{"compound": "orthorhombic CaGaO(BO₃)", "space_group": "Ccc2", "method": "DD-r2SCANH with spin-orbit coupling", "energy by which the lowest direct gap exceeds the band gap with the DD-r2SCANH functional [eV]": 0.06}
{"compound": "monoclinic Be₂Si₂SbP₃", "space_group": "C2", "method": "DFT-r2SCAN", "total magnetic moment per atom [Bohr magnetons per atom]": 0.0}
{"compound": "cubic CaSiO₃ perovskite", "method": "an estimate of Ce³⁺'s light (r2SCAN+U ΔSCF and a learned potential's force constants, scaled to measurement)", "est. Ce(III) 5d-to-4f transition energy in emission [eV]": 4.02}
{"compound": "rhombohedral La₁₆Ga₁₅AlO₄₈", "space_group": "R-3", "method": "DFT-HSE06", "formation energy from the elements [eV per atom]": -2.8}
{"compound": "orthorhombic Hf₃SnN", "space_group": "Cmcm", "method": "DFT-r2SCAN", "D_calc [g/cm3]": 12.63, "E_compound − E_competing phases [meV per atom]": 15, "cohesive energy per atom [eV per atom]": 6.44, "DOS at the Fermi level [per eV per atom]": 0.47}
{"compound": "tetragonal CaCu₂Si₂", "space_group": "I4/mmm", "method": "r2SCAN+rVV10", "elongation of the Wulff shape": 1, "flatness of the equilibrium crystal shape": 1.05, "fraction of the Wulff shape covered by the predominant {hkl} family [%]": 39, "weighted surface energy γ̄ (Wulff shape) [J/m^2]": 1.429, "formation energy ΔEf for a 5 nm crystallite [eV per atom]": -0.259, "equilibrium morphology sphericity": 0.95}
{"compound": "monoclinic Ca₂Nd₂FeNb₃O₁₄", "space_group": "P2/c", "method": "r2SCAN+U", "bulk elastic modulus [GPa]": 168}
{"compound": "monoclinic Al₂Si₂O₇", "space_group": "C2/c", "method": "a learned potential, harmonic, on a structure that the potential relaxed and DFT didn't", "frequency of the softest zone-centre optic mode with a machine-learning interatomic potential (negative when imaginary) [1/cm]": 130, "MLIP highest zone-center phonon frequency without the non-analytical correction [1/cm]": 1148, "phonon ω_min over cell-doubling q (ML potential, < 0 if imaginary) [1/cm]": 99, "largest imaginary phonon frequency from a machine-learning potential (given as negative, 0 if none) [1/cm]": 0, "maximum phonon frequency (machine-learning potential) [1/cm]": 1206, "average vibrational frequency calculated with a machine-learned force field [1/cm]": 547}
{"compound": "Cu2CdSnTe2Se2", "space_group": "Fmm2", "system": "interstitial Cu", "method": "a hydrogen-like model (on r2SCAN+rVV10's band mass)", "remark": "a hydrogen-like estimate", "depth of the defect donor level from the conduction band edge (HSE06 hybrid functional) [eV]": 0.01, "deepest defect energy level above the VBM or below the CBM, whichever is closer (DFT-HSE06) [eV]": 0.01}
{"compound": "monoclinic MgSi", "space_group": "P2₁/m", "method": "DFT-r2SCAN", "shear modulus [GPa]": 37, "elastic modulus (E) [GPa]": 93}
{"compound": "orthorhombic Ti₂Si₃", "space_group": "Fmmm", "method": "DFT-r2SCAN", "D_calc [g/cm3]": 4.08, "E_compound − E_competing phases [meV per atom]": 98, "cohesive energy per atom [eV per atom]": 5.22, "DOS at the Fermi level [per eV per atom]": 0.21}
{"compound": "monoclinic Ga₅P₃Te₃", "space_group": "Pc", "method": "r2SCAN+rVV10", "total magnetic moment per atom [Bohr magnetons per atom]": 0.0}